oxygen on Rh(111), after 30 L of O2 at 300 K was studied in kinetic Monte Carlo on r2SCAN (VASP, hop ceiling: 10), where its oxygen coverage equals 0.33 ML. oxygen on Ru(0001), after 7 L of O2 at 400 K was studied in kinetic Monte Carlo on r2SCAN (our DFT code), where its oxygen coverage equals 0.21 ML. the O adlayer formed by exposing a monolayer of Pd on Au(111) to 30 langmuir of O₂ at 400 K was studied in kinetic Monte Carlo on the mean of r2SCAN and BEEF-vdW, where its oxygen coverage equals 0.19 ML. Within kinetic Monte Carlo on PET-MAD (a learned potential), the oxygen adlayer formed by 1000 langmuirs of O₂ at 250 K on Pt(111) strained by +2% is found to have an oxygen coverage of 0.79 ML. Within kinetic Monte Carlo on the mean of r2SCAN and BEEF-vdW, oxygen on a monolayer of Ru on Pt(111), after 1.5 L of O2 at 400 K is found to have an oxygen coverage of 0.15 ML. Within kinetic Monte Carlo on the mean of r2SCAN and BEEF-vdW, the O/Zr(0001) system after a total O₂ exposure of 3 L at T = 350 K is found to have an oxygen coverage of 0.32 ML. Within kinetic Monte Carlo on BEEF-vdW (VASP), the O/Ir(111) system after a total O₂ exposure of 100 L at T = 300 K is found to have an oxygen coverage of 0.55 ML.